First-principles data

rhombohedral Ti₂Ni₂Zn₃ (#166), (0001) face, 12.4 Å thick by r2SCAN meta-GGA → surface energy 1.33 J/m²
IrSn3Pb (Aem2) by DFT-LDA → density of states within about 0.4 eV of the Fermi level 0.408 states/eV per atom
InGaAl6P4As4 (Imm2) by HSE06 hybrid DFT → formation energy -0.60 eV per atom
hexagonal UCoGa (#189), point defect Hg_Ga, 16.7% Hg-doped by GGA-PBEsol → density of states within about 0.4 eV of the Fermi level 1.545 states/eV per atom, spin polarisation near the Fermi level 39.51 %, net spin moment of the cell 6.108 μB, largest spin moment on one atom 1.076 μB
monoclinic HfVS₂Se₂ (#8), freestanding sheet, 2 ML by rVV10 → calculated band gap 0.00 eV
Hf₂TiS₆, neutral point defect S_Hf in a sheet, 36-atom supercell by r2SCAN meta-GGA → height between the outermost atoms 2.974 Å, mean outward shift of the defect site's first shell of neighbours -0.013 Å, largest shift of a host atom 0.238 Å
RbLiTe (P4/nmm) by r2SCAN+D3(BJ) → volume 31.6 Å³ per atom
reidite (zirconium orthosilicate) (#88), point defect Ge_Si, 1 out of 8 by HSE06 hybrid DFT → lattice constant a 4.746 Å, lattice constant c 10.50 Å, mean distance from the doped site to its 4 nearest neighbours 1.750 Å, change in volume per atom 0.823 %